Computed values

compound; symmetry; theory; remark; result
rock-salt YN; -; PBE; -; B0 160 GPa
CuMnRh2F12; P-1; AM05; "not the ground state; doubtful: it includes the strain energy of another functional's geometry"; formation enthalpy -1.71 eV atom⁻¹